Crystal  Space group  Method  Remark  Result
FrPtH  Cmcm  PET-MAD-S 1.6 (machine-learned potential)  without LO-TO splitting  maximum zone-center phonon frequency (no LO-TO splitting) 1647 cm^-1
CdCl2-type nickel dioxide  -  RPA@r2SCAN  -  enthalpy of formation -0.71 eV atom⁻¹